Calculated properties

amorphous SiCN:H with a hydrogen content of 39 at.% (simulation cell Si36N22C28H54), reaction Si-N + H2 → Si-H + H-N of one molecule with one Si-N bond, at one 1.77 Å bond picked for a low product, with the attacked Si bonded to 1 H, 1 N and 2 C, and the leaving N to 1 H and 2 Si at angles of 114° and 121° to the bond by rev-vdW-DF2 on r2SCAN+rVV10 geometries (remark: the same calculation in r2SCAN+rVV10 missed its lab check on reaction energies; the glass is a bond-switching model) → reaction energy (from the free gas and the empty glass, negative if favourable) -0.67 eV
bare m-ZrO2(001), etch step HCl(g) → Cl (on 2 Zr) + H (on 1 O) (HCl splitting its H-Cl bond, starting over Zr and O), computational cell spanning 1.07 nm² in the surface plane by rev-vdW-DF2//r2SCAN+rVV10 (remark: not checked against measurements; the surface is metastable, as it has a lower form) → reaction energy (from the separated reactants to the product) -1.44 eV
CH3C(O)CC(CH)O* → CH2C(O)CC(CH)O* + H* on Ir(211) by r2SCAN+rVV10//rev-vdW-DF2 (remark: not checked against measurements) → reaction energy (each species adsorbed separately) -0.49 eV
amorphous Si3N4 with 4.3 NH2 and 4.3 NH per nm², reaction CoCp(CO)2 → Co(C5H5)(CO)* + CO (CoCp(CO)2 = dicarbonyl(cyclopentadienyl)cobalt), 1.16 nm² cell by r2SCAN+rVV10 (remark: not checked against measurements; its edge-sharing tetrahedra may be unusually reactive; one patch of a glass that a learned potential made; the slab has a lower form) → reaction energy (from the separated reactants to the adsorbed products) 0.54 eV, reaction energy (from the separated reactants to the separated products) 0.85 eV, desorption energy of the gaseous product 0.30 eV
MoCl4* + Si* → MoCl3* + SiCl* on Si-terminated tetragonal MoSi2(112) by optB88-vdW//rev-vdW-DF2 (remark: this method puts whole depositions too far uphill; the surface itself rearranges) → reaction energy (each species adsorbed separately) -1.38 eV
elementary step SiCl2OCH(CH3)2* + * → SiClOCH(CH3)2* + Cl* on C54-TiSi2(111) with Si termination by r2SCAN+rVV10//rev-vdW-DF2 (remark: not checked against measurements) → reaction energy (each species adsorbed separately) 0.35 eV
the reaction AlHF* → AlF* + H* on Al/Rh-terminated RhAl(110) by RPBE//rev-vdW-DF2 (remark: this method puts whole depositions too far uphill; a bond is so stretched that an adsorbate may be little more than its pieces) → reaction energy (each species adsorbed separately) -0.13 eV
the reaction Al(CH3)2* + MoOCl4* → Al(CH3)2Cl* + MoOCl3* on Mo(321) by RPBE//rev-vdW-DF2 (remark: this method puts whole depositions too far uphill) → reaction energy (each species adsorbed separately) -0.79 eV
amorphous HfO2 with 6.7 OH/nm², reaction O-H* + HfCp(OMe)3 → O-Hf(C5H5)(OMe)2* + MeOH (HfCp(OMe)3 = (cyclopentadienyl)trimethoxohafnium) at a full inhibitor layer of bis(dimethylamino)dimethylsilane (bound by SiMe2(NMe2)2 + H* → SiC4H12N* + C2H7N; 1.7 per nm²), cell footprint 1.19 nm² by r2SCAN+rVV10 (remark: not checked against measurements; includes a rearrangement of the surface; one patch of a glass that a learned potential made) → reaction energy (from the separated reactants to the adsorbed products) -0.93 eV, reaction energy (from the separated reactants to the separated products) -0.20 eV
elementary step *PO → *O + *P on the Si-terminated (10-12) surface of NbSi2 by rev-vdW-DF2 (remark: not checked against measurements; the surface itself rearranges) → reaction energy (each species adsorbed separately) -1.55 eV
Si(110), with one H on each top Si atom, reaction SnCl4 → SnCl3* + Cl* (opening one of the surface's Si-Si bonds), 1.25 nm² cell by rev-vdW-DF2//r2SCAN+rVV10 (remark: not checked against measurements) → reaction energy (from the separated reactants to the adsorbed products) 0.36 eV
OH* → H* + O* step on Si-terminated RhSi(011), a MnP-type structure indexed with b < a < c by optB88-vdW//rev-vdW-DF2 (remark: not checked against measurements) → reaction energy (each species adsorbed separately) 1.00 eV
formation of iPr-amd* and SiH3* from SiH3N(C(CH3)(NCH(CH3)2))(CH(CH3)2)* on the (0001) surface of cobalt, iPr-amd: N,N'-diisopropylacetamidinate by r2SCAN+rVV10//rev-vdW-DF2 (remark: not checked against measurements) → reaction energy (each species adsorbed separately) -2.35 eV
otherwise hydrogen-covered Si0.5Ge0.5(001)-(2×1) surface, reaction Cl* + H* → HCl(g) (recombinative desorption) at neighbouring atoms of two dimers in one row (Si-Cl and Si-H), cell cross-section 2.46 nm² parallel to the surface by rev-vdW-DF2//r2SCAN+rVV10 (remark: not checked against measurements; one random arrangement of the alloy) → reaction energy (to the separated products) 3.12 eV, reaction energy (to the adsorbed products, before desorption) 2.84 eV, desorption energy of the gaseous product 0.28 eV
amorphous LaAlO3, reaction La-O + NH3 → La-NH2 + H-O of one molecule with one La-O bond, at one 2.33 Å bond picked as typical, with the attacked La bonded to 7 O, and the leaving O to 1 Al and 2 La at angles of 98° and 131° to the bond by r2SCAN+rVV10 (remark: this method missed its lab check on reaction energies; a learned potential made the glass; other bonds change too; the search is unsure in glasses with a metal) → reaction energy (from the free gas and the empty glass, negative if favourable) 1.21 eV
step in which adsorbed CH3NC(CH3)O and adsorbed O react to give adsorbed CH3C(O)NCH2 and adsorbed OH on Ru(0001) by RPBE//rev-vdW-DF2 (remark: not checked against measurements) → reaction energy (each species adsorbed separately) 0.48 eV